Computed values

formula  case  functional  remark  result
a-Al2O3 slab with 7.2 surface OH per nm²  reaction O-[C4H12NSi]* + Ru(EtCp)2 → O-Ru(EtCp)* + [C4H12NSi]EtCp (Ru(EtCp)2 = bis(ethylcyclopentadienyl)ruthenium) at a full inhibitor layer of bis(dimethylamino)dimethylsilane (bound by SiMe2(NMe2)2 + H* → SiC4H12N* + C2H7N; 1.8 per nm²), surface cell area 1.11 nm²  ωB97M-V//r²SCAN+rVV10  not checked against measurements; from a constrained structure, not a true saddle; one patch of a glass that a learned potential made; the slab has a lower form  E_TS − E(separated reactants) 5.47 eV; barrier height measured from the adsorbed state 6.28 eV
amorphous Si3N4 with 4.3 NH2 and 4.3 NH per nm²  reaction Ru(chd)(CO)3 → Ru(chd)(CO)2* + CO (Ru(chd)(CO)3 = tricarbonyl(1,3-cyclohexadiene)ruthenium) at a full inhibitor layer of acetylacetone (enol) (bound by Hacac + NH2* → C5H7O2* + NH3; 3.4 per nm²), 1.16 nm² cell  r²SCAN+rVV10  not checked against measurements; from a constrained structure, not a true saddle; its edge-sharing tetrahedra may be unusually reactive; one patch of a glass that a learned potential made; the slab has a lower form  E_TS − E(separated reactants) 5.01 eV; barrier height measured from the adsorbed state 5.63 eV; transition-state destabilization by the inhibitor (positive if raised), inhibited minus uninhibited surface at their respective best sites 4.18 eV
bare tungsten(110)  reaction Mo(CO)6 → Mo(CO)5* + CO* at a full inhibitor layer of trimethylamine (bound by NMe3 → C3H8N* + ½ H2; 3.4 per nm²), surface cell area 1.48 nm²  optB88-vdW//r²SCAN+rVV10  not checked against measurements; other bonds change too; the inhibitors move aside, over an unknown barrier; the top may be a constrained point on the way into the layer  E_TS − E(separated reactants) 0.41 eV; transition-state destabilization by the inhibitor (positive if raised), inhibited minus uninhibited surface at their respective best sites 4.91 eV
bare Ru(0001)  reaction Ru(C6H6)(chd) → C12H13Ru* + H* (by C-H scission; Ru(C6H6)(chd) = (benzene)(1,3-cyclohexadiene)ruthenium) at a full inhibitor layer of acetic acid (bound by AcOH → C2H3O2* + ½ H2; 7.6 per nm²), 1.57 nm² cell  optB88-vdW//r²SCAN+rVV10  not checked against measurements; from a constrained structure, not a true saddle; the inhibitors move aside, over an unknown barrier  E_TS − E(separated reactants) 6.16 eV; barrier height measured from the adsorbed state 6.68 eV; transition-state destabilization by the inhibitor (positive if raised), inhibited minus uninhibited surface at their respective best sites 8.61 eV
a-HfO2 slab with 6.7 surface OH per nm²  reaction Hf(NMe2)4 → HfC8H24N4(H)* (in which the surface's O-H bond parts, with what it took from the surface in brackets; Hf(NMe2)4 = tetrakis(dimethylamido)hafnium) at a full inhibitor layer of pivalic acid (bound by tBuCOOH + OH* → C5H9O2* + H2O; 3.3 per nm²), less one molecule per cell,, surface cell area 1.19 nm²  rev-vdW-DF2//r²SCAN+rVV10  not checked against measurements; an unconfirmed saddle; one patch of a glass that a learned potential made  E_TS − E(separated reactants) -0.09 eV; barrier height measured from the adsorbed state 0.74 eV; transition-state destabilization by the inhibitor (positive if raised), inhibited minus uninhibited surface at their respective best sites 1.78 eV
methylated amorphous SiO2 with 2.8 Si-CH3/nm² and 1.4 OH/nm² (model of SiOCH)  reaction O-H* + Ru(PhEt)(Et-chd) → O-Ru(PhEt)(Et-chd·H)* (Ru(PhEt)(Et-chd) = (1-ethyl-1,4-cyclohexadiene)(ethylbenzene)ruthenium) at a full inhibitor layer of bis(dimethylamino)dimethylsilane (bound by SiMe2(NMe2)2 + H* → SiC4H12N* + C2H7N; 0.7 per nm²), surface cell area 1.45 nm²  ωB97M-V//r²SCAN+rVV10  not checked against measurements; one patch of a glass that a learned potential made; the slab may have a lower form  E_TS − E(separated reactants) 1.00 eV; barrier height measured from the adsorbed state 1.83 eV; transition-state destabilization by the inhibitor (positive if raised), inhibited minus uninhibited surface at their respective best sites 0.52 eV; E(adsorbed products) − E(separated reactants) -0.22 eV
Cu2O(100) with 5.6 bridging OH per nm² (a model of copper's native oxide)  reaction O-[C4H12NSi]* + HfCl4 → O-HfCl3* + [C4H12NSi]Cl at a full inhibitor layer of bis(dimethylamino)dimethylsilane (bound by SiMe2(NMe2)2 + H* → SiC4H12N* + C2H7N; 1.4 per nm²), 1.43 nm² cell  r²SCAN+rVV10  not checked against measurements  E_TS − E(separated reactants) 0.33 eV; barrier height measured from the adsorbed state 2.11 eV; E(adsorbed products) − E(separated reactants) -1.13 eV; ΔE, separated reactants → separated products -0.27 eV
bare copper(111)  reaction Ru(EtCp)2 → C14H17Ru* + H* (by C-H scission; Ru(EtCp)2 = bis(ethylcyclopentadienyl)ruthenium) at a full inhibitor layer of 2,2,6,6-tetramethyl-3,5-heptanedione (enol) (bound by Hthd → C11H19O2* + ½ H2; 1.3 per nm²), surface cell area 1.48 nm²  rev-vdW-DF2//r²SCAN+rVV10  not checked against measurements; the inhibitors move aside, over an unknown barrier  E_TS − E(separated reactants) 0.99 eV; barrier height measured from the adsorbed state 1.64 eV; transition-state destabilization by the inhibitor (positive if raised), inhibited minus uninhibited surface at their respective best sites 0.65 eV; E(adsorbed products) − E(separated reactants) 0.26 eV
amorphous SiBCN with 8% H (modelled as Si28B24N54C8H10)  reaction B-N + H2 → B-H + H-N of one molecule with one B-N bond, at one 1.49 Å bond picked as typical, with the attacked B bonded to 2 N and 1 C, and the leaving N to 1 B and 2 Si at angles of 104° and 129° to the bond  PBE0-D3(BJ) on r²SCAN+rVV10 geometries  barely checked against measurements; the glass is a bond-switching model; other bonds change too; this glass's gap and easiest reactions may be those of defects; probably about 0.2 eV too low, to judge by coupled cluster on molecules  energy of the transition state with respect to the separated reactants (free molecule and glass) 1.68 eV; ΔE‡ relative to the molecule's lowest minimum beside the bond 1.86 eV
clean (100) surface of TiN  reaction MoCl5 → MoCl4* + Cl* at a full inhibitor layer of trimethoxy(phenyl)silane (bound by SiPh(OMe)3 → SiC8H11O2* + CH3O*; 1.1 per nm²), surface cell area 1.78 nm²  rev-vdW-DF2//r²SCAN+rVV10  not checked against measurements; its electronic state is in doubt  E_TS − E(separated reactants) -5.20 eV; barrier height measured from the adsorbed state 0.94 eV; transition-state destabilization by the inhibitor (positive if raised), inhibited minus uninhibited surface at their respective best sites -0.37 eV; E(adsorbed products) − E(separated reactants) -5.79 eV
organosilicate glass (SiCOH) with two methyl groups to three Si (modelled as Si27C18O45H54)  reaction Si-O + H2S → Si-SH + H-O of one molecule with one Si-O bond, at one 1.63 Å bond picked as typical, with the attacked Si bonded to 3 O and 1 C, and the leaving O to 2 Si at an angle of 148° to the bond  rev-vdW-DF2 on r²SCAN+rVV10 geometries  barely checked against measurements; the glass is a bond-switching model; probably about 0.2 eV too low, to judge by coupled cluster on molecules  energy of the transition state with respect to the separated reactants (free molecule and glass) 1.98 eV; ΔE‡ relative to the molecule's lowest minimum beside the bond 1.91 eV
hydroxylated m-ZrO2(-111), bridging OH coverage 4.5 nm⁻²  reaction O-H* + Ru(tmm)(CO)3 → O-Ru(CO)3(tmm·H)* (Ru(tmm)(CO)3 = tricarbonyl(trimethylenemethane)ruthenium) at a full inhibitor layer of acetylacetone (enol) (bound by Hacac + OH* → C5H7O2* + H2O; 3.0 per nm²), surface cell area 1.33 nm²  r²SCAN+rVV10  not checked against measurements; from a constrained structure, not a true saddle  E_TS − E(separated reactants) 2.95 eV; barrier height measured from the adsorbed state 3.42 eV; transition-state destabilization by the inhibitor (positive if raised), inhibited minus uninhibited surface at their respective best sites 2.72 eV
native oxide of tungsten, modeled as amorphous WO3 with 4.1 OH per nm²  reaction MoCl5 → MoCl4* + Cl* at a full inhibitor layer of butylphosphonic acid (bound by BuPO3H2 + OH* → PC4H10O3* + H2O; 1.4 per nm²), surface cell area 1.46 nm²  optB88-vdW//r²SCAN+rVV10  not checked against measurements; from a constrained structure, not a true saddle; one patch of a glass that a learned potential made  E_TS − E(separated reactants) -0.67 eV; barrier height measured from the adsorbed state 0.31 eV; transition-state destabilization by the inhibitor (positive if raised), inhibited minus uninhibited surface at their respective best sites 0.15 eV